Simulation summary

- hexagonal La2O3: PBE ρ_calc 6.50 g/cm3, decomposition energy (negative if stable) 24 meV/atom, E_coh per atom 6.96 eV atom⁻¹ [experiment: density = 6.58 g/cm³, cohesive energy = 7.052 eV per atom (heats of formation)]
- RbZn2(BO3)Cl2 (R32): r²SCAN+rVV10 ρ_calc 3.00 g/cm3, decomposition energy (negative if stable) 22 meV/atom, E_coh per atom 4.47 eV atom⁻¹
- RbAuBr3 (I4/mmm): r2SCAN ρ_calc 5.14 g/cm3, decomposition energy (negative if stable) -4 meV/atom, E_coh per atom 2.62 eV atom⁻¹
- Li2BeF4 (I-42d): r2SCAN ρ_calc 2.39 g/cm3, decomposition energy (negative if stable) 7 meV/atom, E_coh per atom 4.82 eV atom⁻¹
- GeAs2Te (R-3m): r²SCAN+rVV10 ρ_calc 5.82 g/cm3, decomposition energy (negative if stable) 53 meV/atom, E_coh per atom 3.16 eV atom⁻¹, D(E_F) 0.10 per eV per atom
- CaIn2Te4 (I422): r²SCAN+rVV10 ρ_calc 5.49 g/cm3, decomposition energy (negative if stable) 60 meV/atom, E_coh per atom 3.29 eV atom⁻¹
- Tl2Cu2SnS4 (Ibam): r2SCAN ρ_calc 6.28 g/cm3, decomposition energy (negative if stable) 33 meV/atom, E_coh per atom 3.42 eV atom⁻¹
- Li4As2Se3 (P2/c): r2SCAN ρ_calc 3.52 g/cm3, decomposition energy (negative if stable) 33 meV/atom, E_coh per atom 3.13 eV atom⁻¹
- CaBiBr2 (R-3m): r²SCAN+rVV10 ρ_calc 4.92 g/cm3, E_coh per atom 3.62 eV atom⁻¹
- ZrTi3Ni12 (P63/mmc): r2SCAN ρ_calc 8.30 g/cm3, decomposition energy (negative if stable) 10 meV/atom, E_coh per atom 5.17 eV atom⁻¹, D(E_F) 0.16 per eV per atom
- CeRuOs (Imma): r2SCAN ρ_calc 13.22 g/cm3, decomposition energy (negative if stable) 73 meV/atom, E_coh per atom 6.39 eV atom⁻¹, D(E_F) 1.16 per eV per atom
- Cs3BO3 (P63/m): PBE ρ_calc 3.84 g/cm3, decomposition energy (negative if stable) 5 meV/atom, E_coh per atom 4.38 eV atom⁻¹
- HfVAs (Pnma): r2SCAN ρ_calc 10.48 g/cm3, E_coh per atom 5.52 eV atom⁻¹, D(E_F) 0.428 per eV per atom
- Ba2YAlO5 (P21/m): r2SCAN ρ_calc 5.41 g/cm3, decomposition energy (negative if stable) -6 meV/atom, E_coh per atom 6.24 eV atom⁻¹
- Li2CrO3 (Fdd2): r²SCAN+U ρ_calc 3.76 g/cm3, decomposition energy (negative if stable) 24 meV/atom
- AsCl5 (Pmmn): r²SCAN+D4 ρ_calc 2.48 g/cm3, decomposition energy (negative if stable) 19 meV/atom
- BaCuSn3 (I4mm): r2SCAN ρ_calc 6.87 g/cm3, E_coh per atom 3.56 eV atom⁻¹, D(E_F) 0.25 per eV per atom
- CsAu3Se2 (P-3m1): r²SCAN+rVV10 ρ_calc 8.33 g/cm3, decomposition energy (negative if stable) -1 meV/atom, E_coh per atom 3.41 eV atom⁻¹
- Sr4FeBe(CN)4 (C2/m): r2SCAN ρ_calc 3.67 g/cm3, decomposition energy (negative if stable) 235 meV/atom, E_coh per atom 5.12 eV atom⁻¹, D(E_F) 0.28 per eV per atom
- Au2ReBr6 (P-1): r²SCAN+rVV10 ρ_calc 6.92 g/cm3, decomposition energy (negative if stable) 68 meV/atom, E_coh per atom 2.93 eV atom⁻¹
- NiFe5O6F2 (R-3m): r2SCAN ρ_calc 5.16 g/cm3, decomposition energy (negative if stable) 86 meV/atom, E_coh per atom 4.99 eV atom⁻¹, D(E_F) 0.27 per eV per atom
- RaPdF4 (Cmc21): r2SCAN ρ_calc 6.67 g/cm3, decomposition energy (negative if stable) -11 meV/atom, E_coh per atom 4.28 eV atom⁻¹
- LuRh2In (Fm-3m): r2SCAN ρ_calc 11.84 g/cm3, decomposition energy (negative if stable) 7 meV/atom, E_coh per atom 5.25 eV atom⁻¹, D(E_F) 0.23 per eV per atom
- K2BaMnRu2O9 (R-3m): r²SCAN+U ρ_calc 5.04 g/cm3, decomposition energy (negative if stable) 2 meV/atom
- Ba3SrNb2Mo2O12 (I-42d): r2SCAN ρ_calc 6.55 g/cm3, E_coh per atom 6.23 eV atom⁻¹
- Fe7Co9 (Pm-3m): r2SCAN ρ_calc 8.42 g/cm3, decomposition energy (negative if stable) 12 meV/atom, E_coh per atom 4.88 eV atom⁻¹, D(E_F) 0.61 per eV per atom
- MnS (P4/nmm): r²SCAN+rVV10 ρ_calc 3.69 g/cm3, decomposition energy (negative if stable) 89 meV/atom, E_coh per atom 4.29 eV atom⁻¹ [experiment: MnS (Fm-3m): density = 4 g/cm³ (green form), cohesive energy = 4.03 eV per atom]
- Rb2Ni3As4 (Fmmm): r²SCAN+rVV10 ρ_calc 4.22 g/cm3, E_coh per atom 3.22 eV atom⁻¹, D(E_F) 0.47 per eV per atom
- Hf4Ni5Sn4 (R3m): PBEsol ρ_calc 10.92 g/cm3, D(E_F) 0.31 per eV per atom
- Ge2V3O10 (P42/mnm): r²SCAN+U ρ_calc 5.27 g/cm3, decomposition energy (negative if stable) 1 meV/atom
- Cs2Li2MgCrTe4 (C2/m): r2SCAN ρ_calc 4.26 g/cm3, E_coh per atom 2.98 eV atom⁻¹
- WNiSi (Cmcm): r2SCAN ρ_calc 12.36 g/cm3, decomposition energy (negative if stable) -75 meV/atom, E_coh per atom 6.18 eV atom⁻¹, D(E_F) 0.42 per eV per atom